We ran r²SCAN on HSE06 geometries on a defect pair of a Si atom occupying a Ga lattice site and a Ga vacancy defect (Si(Ga)–Vac(Ga)) in zinc-blende gallium phosphide in F4̄3m, cubic (charge +1, spin 3/2, about Cs symmetry, nucleus: P with 4 Ga at 2.36 to 2.37 Å, 6.7 Å from the atom with the most spin, mean of 2 alike) (remark: the ground state is unsure; the isotropic part lacks core polarization) and found that its A_iso(³¹P) is 15.7 MHz and its anisotropic part of the ³¹P hyperfine tensor, (A∥ − a_iso)/2 is 6.37 MHz.
When O on P's site next to S on P's site in zinc-blende InP in F-43m (charge +1, spin 1/2, about Cs symmetry, nucleus: P with 4 In at 2.55 to 2.58 Å, 2.58 Å from the atom with the most spin, mean of 2 alike) is calculated with DD-PBE0 on HSE06 geometries (remark: this charge is never the stable one; the isotropic part lacks core polarization), the A_iso(³¹P) is 105 MHz and the anisotropic part of the ³¹P hyperfine tensor, (A∥ − a_iso)/2 is 13.9 MHz.